Calculated properties

PBEsol run on Cd3BeS4 (P-43m) finished: calculated widest gap in the density of states around E_F = 1.683 eV, calculated E_gap (HOMO-LUMO) = 1.683 eV